| Formula | Case | Theory | Remark | Result |
|---|---|---|---|---|
| P in place of Si at the interface of SiO2 on Si(001), model with a dimer | 0.84×10¹⁴ per cm² | r2SCAN | includes band bending; an idealized interface; this method failed its lab check | dopant-induced potential step at the SiO2/Si interface (positive when SiO2 bands rise relative to Si) -0.28 eV |
| P in place of Ge or Si at the interface of SiO2 on Si0.5Ge0.5(001) | 1.62×10¹⁴ per cm² | r2SCAN | includes band bending; an idealized interface; this method failed its lab check | dopant-induced potential step at the SiO2/Si0.5Ge0.5 interface (positive when SiO2 bands rise relative to Si0.5Ge0.5) -0.49 eV |
| H as an interstitial at the interface of SiO2 on Si(110), abrupt model | 1.59×10¹⁴ per cm² | HSE06 | another sort of site lies lower; a nearly equal site gives another shift; includes band bending; an idealized interface; this method failed its lab check | dopant-induced potential step at the SiO2/Si interface (positive when SiO2 bands rise relative to Si) -0.29 eV |
| In occupying the Si site at the SiO2/Si(001) boundary, graded model | 1.69×10¹⁴ atoms/cm² | HSE06 | includes band bending; a lone dopant may differ; an idealized interface; this method failed its lab check | dopant-induced potential step at the SiO2/Si interface (positive when SiO2 bands rise relative to Si) 0.42 eV |
| Li_i at the SiO2/Si(001) interface (graded interface model) | 1.69×10¹⁴ atoms/cm² | r2SCAN | includes band bending; a lone dopant may differ; an idealized interface; this method failed its lab check | dopant-induced potential step at the SiO2/Si interface (positive when SiO2 bands rise relative to Si) -2.05 eV |
| Al in place of Si at the interface of SiO2 on Si(001), rough model | 1.69×10¹⁴ per cm² | r2SCAN | a nearly equal site gives another shift; includes band bending; an idealized interface; this method failed its lab check | dopant-induced potential step at the SiO2/Si interface (positive when SiO2 bands rise relative to Si) 0.51 eV |
| β-Si3N4/Si(111) interface with In substituted for Si | 0.49×10¹⁴ atoms/cm² | r2SCAN | includes band bending; an idealized interface; this method failed its lab check | dopant-induced potential step at the Si3N4/Si interface (positive when Si3N4 bands rise relative to Si) 0.17 eV |
| As occupying the Si site at the SiO2/Si(110) boundary, graded model | 0.8×10¹⁴ atoms/cm² | r2SCAN | another sort of site lies lower; a nearly equal site gives another shift; includes band bending; an idealized interface; this method failed its lab check | dopant-induced potential step at the SiO2/Si interface (positive when SiO2 bands rise relative to Si) -0.42 eV |
| Sb_Si at the rough SiO2/Si(001) interface | 1.69×10¹⁴ atoms/cm² | HSE06 | includes band bending; an idealized interface; this method failed its lab check | dopant-induced potential step at the SiO2/Si interface (positive when SiO2 bands rise relative to Si) -0.51 eV |
| Ga occupying the Si site at the SiO2/Si(111) boundary, graded model | 1.95×10¹⁴ atoms/cm² | r2SCAN | includes band bending; an idealized interface; this method failed its lab check | dopant-induced potential step at the SiO2/Si interface (positive when SiO2 bands rise relative to Si) 0.24 eV |
| La replacing Si at the interface between Si(001) and SiO2, dimer interface model | 1.69×10¹⁴ atoms/cm² | HSE06 | includes band bending; a lone dopant may differ; an idealized interface; this method failed its lab check | dopant-induced potential step at the SiO2/Si interface (positive when SiO2 bands rise relative to Si) -0.82 eV |
| interfacial Bi occupying Ge or Si lattice sites in the SiO2/Si0.5Ge0.5(001) heterostructure | 0.81×10¹⁴ atoms/cm² | r2SCAN | includes band bending; an idealized interface; this method failed its lab check | dopant-induced potential step at the SiO2/Si0.5Ge0.5 interface (positive when SiO2 bands rise relative to Si0.5Ge0.5) -0.24 eV |